DFT results

harmonic transition-state theory on optB88-vdW//rev-vdW-DF2 predicts that the reaction O2* → 2 O* on Ru/Si-terminated CsCl-type RuSi(110) precovered with 13.4 O per nm² (lateral cell area: 0.97 nm²) (remark: the same calculation in rev-vdW-DF2 missed its lab check on clean surfaces' barriers; the surface itself rearranges; the layer rearranges into a lower form than its reference; the layer has a lower arrangement that the search missed; the layer rearranges into a higher form than its reference, and a lower one may exist; may include a further rebuilding of the surface; the path may rise further; only an estimate, as no saddle converged) has a log10(k_rev/s⁻¹) at 300 °C, per site at unit coverages of -16.0.
harmonic transition-state theory on r2SCAN+rVV10//rev-vdW-DF2 gives the elementary step SiCl₂F* + * → SiCl₂* + F* on TaSi₂(101̄2) with Si termination (remark: the same calculation in rev-vdW-DF2 missed its lab check on barriers; the saddle has no imaginary mode on a rigid slab; a lower minimum than the products' lies just after the saddle) a log10(k_rev/s⁻¹) at 300 °C, per site at unit coverages of 12.8.
harmonic transition-state theory on rev-vdW-DF2 gives the reaction Al(C2H5)2* + RuCl4* → Al(C2H5)2Cl* + RuCl3* on Al-terminated RuAl(100) (remark: this method missed its lab check on barriers; a bond is so stretched that an adsorbate may be little more than its pieces) a log10(k_rev/s⁻¹) at 300 °C, per site at unit coverages of 4.2.
harmonic transition-state theory on RPBE//rev-vdW-DF2 predicts that CH₃CH₂C_ads → CH₃CHC_ads + H_ads on silicon-terminated tetragonal MoSi₂(112) (remark: the surface itself rearranges) has a log10(k_rev/s⁻¹) at 300 °C, per site at unit coverages of 5.2.